Computed values

Q: What does LAK give for orthorhombic B2Ir2Sr [No. 70] (crystal structure from r²SCAN, cell edges a, b, c in order of increasing length)?
A: The mean Fermi velocity vF is 4.86 ×10⁵ m/s.